* Sr2SnZrO6 (space group #25): SevenNet-0 (machine-learned potential) bulk modulus K 137 GPa
* Cu3As (space group #221): PBE+D3 (remark: doubtful) bulk modulus K 146 GPa
* ZrTaCu2 (space group #99): EAM (force field) bulk modulus K 134 GPa
* WCoNi2Si8 (space group P2/m): SevenNet-l3i5 (machine-learned potential) bulk modulus K 144 GPa